PET-OMat-S (machine-learned potential) gives an Y-for-Te substitution in β-tellurium trioxide (on 1 of 8 sublattice sites) an energy of substitution of -1.86 eV.

r²SCAN predicts that an Au-for-Ni substitution in tetragonal CaNi2Cu4 [I4/mmm, no. 139] (on 1 of 8 sublattice sites) has an energy of substitution of -0.58 eV.

r²SCAN gives a Nb-for-Si substitution in CdI2-type silicon disulfide (on 1 of 9 sublattice sites) (remark: doubtful: it includes the strain energy of another functional's geometry) an energy of substitution of -0.31 eV.

HSE06+D3(BJ) predicts that a Se-for-S substitution in 1T-niobium disulfide (on 1 of 18 sublattice sites) (remark: doubtful: the cells may differ in a second way, such as a distortion that only some of them made, so their differences needn't come from the stated change) has an energy of substitution of 0.29 eV.

HSE06 predicts that a vanadium-for-Ta substitution in rhombohedral TaRe3S4Te4 [R3m, no. 160] (on 1 of 4 sublattice sites) has an energy of substitution of 0.05 eV.

LDA gives a Hg-for-In substitution (site 5 of 5) in trigonal ordered In0.625Ga0.375Te0.125Se0.875 [P3m1, no. 156] (on 1 of 15 sublattice sites) (remark: doubtful: it includes the strain energy of another functional's geometry) an energy of substitution of 1.11 eV.

HSE06 gives a Cl-for-Si substitution in B20 ruthenium monosilicide (on 1 of 16 sublattice sites) (remark: doubtful: it includes the strain energy of another functional's geometry) an energy of substitution of 5.11 eV.

HSE06 predicts that an O-for-C substitution in tetragonal YRhBC [P4/nmm, no. 129] (on 1 of 8 sublattice sites) has an energy of substitution of -6.06 eV.

r2SCAN+rVV10 gives a Ge-for-In substitution (site 1 of 3) in orthorhombic ordered Sc0.2In0.6Ga0.2N [Imm2, no. 44] (on 1 of 15 sublattice sites) an energy of substitution of -0.13 eV.

r2SCAN+SOC predicts that an I-for-Se substitution in a sheet of PtSSe (on 1 of 12 sublattice sites) (remark: doubtful: it includes the strain energy of another functional's geometry) has an energy of substitution of 1.30 eV.

r²SCAN predicts that a Sc-for-Zr substitution in half-Heusler ZrPdGe (on 1 of 8 sublattice sites) has an energy of substitution of 0.15 eV.

r2SCAN+D3(BJ)-ATM predicts that F substituting for O in SrZnO2 [P3121] (1 in 18) has an energy of substitution of 0.48 eV.

LDA gives a Pb-for-As substitution in tetragonal Ba2As [I4/mmm, no. 139] (on 1 of 10 sublattice sites) (remark: doubtful: it includes the strain energy of another functional's geometry) an energy of substitution of 1.43 eV.

PBEsol predicts that a Cu-for-Zn substitution (site 6 of 6) in monoclinic ordered Cd0.25Zn0.75S0.5Te0.5 [Cm, no. 8] (on 1 of 12 sublattice sites) has an energy of substitution of 0.87 eV.

WC predicts that a Bi-for-Cu substitution in 3R-cuprous aluminate (on 1 of 13 sublattice sites) (remark: doubtful: it includes the strain energy of another functional's geometry) has an energy of substitution of 1.62 eV.

MACE-MPA-0 (machine-learned potential) gives a Cl-for-O substitution (site 2 of 5) in rhombohedral ordered Mg0.2Zn0.8O [R3m, no. 160] (on 1 of 20 sublattice sites) an energy of substitution of 1.95 eV.

rMS-RPBEl gives an As-for-Sb substitution in tetragonal RaCdSbF [P4/nmm, no. 129] (on 1 of 8 sublattice sites) (remark: doubtful: it includes the strain energy of another functional's geometry) an energy of substitution of -0.15 eV.

optPBE-vdW gives Zn substituting for Ir in Cr3Ir [Pm-3n] (1 in 8) an energy of substitution of 0.94 eV.

rVV10 gives a N-for-S substitution (site 2 of 3) in triclinic ordered PtS0.75SeTe0.25 [P1, no. 1] (on 1 of 6 sublattice sites) an energy of substitution of 3.48 eV.

PET-MAD-S 1.6 (machine-learned potential) gives a Te-for-S substitution (site 1 of 5) in 15R-zinc sulphide (on 1 of 15 sublattice sites) an energy of substitution of 1.33 eV.

SevenNet-l3i5 (machine-learned potential) predicts that a Co-for-Ga substitution in hexagonal gallium nitride (on 1 of 18 sublattice sites) has an energy of substitution of 3.26 eV.

r²SCAN gives Br at a substitutional site in alpha-tin (on 1 of 32 sublattice sites) an energy of substitution of 0.87 eV.

SevenNet-l3i5 (machine-learned potential) predicts that Si substituting for As (site 1 of 4) in Ga7AlAs8 [Cmm2] (1 in 16) has an energy of substitution of 1.09 eV.

PBEsol predicts that an In-for-Sn substitution in tetragonal Mg2ScSn [P4/mmm, no. 123] (on 1 of 8 sublattice sites) has an energy of substitution of 0.43 eV.

r²SCAN predicts that a Bi-for-Ir substitution in monoclinic RhIr2Te6 [C2/m, no. 12] (on 1 of 12 sublattice sites) has an energy of substitution of 2.18 eV.

LDA gives Zr substituting for Ti in 1T-TiS2 [P-3m1] (1 in 9) (remark: doubtful: it includes the strain energy of another functional's geometry) an energy of substitution of -0.42 eV.

PBEsol gives a Ga-for-Ge substitution (site 4 of 6) in monoclinic ordered Ge0.75Si0.25 [P21/m, no. 11] (on 1 of 24 sublattice sites) an energy of substitution of 0.22 eV.

HSE06 gives a Sb-for-Se substitution (next to 4 Ca and 1 Sn) in orthorhombic Ca2SnSe4 [Pbam, no. 55] (on 1 of 16 sublattice sites) an energy of substitution of 3.14 eV.

PBEsol gives a Cd-for-Mn substitution in L12 MnNi3 (on 1 of 8 sublattice sites) an energy of substitution of 0.95 eV.

PBEsol predicts that a Zn-for-Al substitution in Rh2O3(II)-type aluminum oxide (on 1 of 16 sublattice sites) (remark: doubtful: the cell isn't fully relaxed) has an energy of substitution of 5.86 eV.

MACE-MPA-0 (machine-learned potential) gives an As-for-S substitution in tetragonal AgCuHgGeS4 [I-4, no. 82] (on 1 of 16 sublattice sites) an energy of substitution of 0.83 eV.

PBEsol predicts that Pb substituting for P (site 1 of 2) in CaP [P-62m] (1 in 18) has an energy of substitution of 2.45 eV.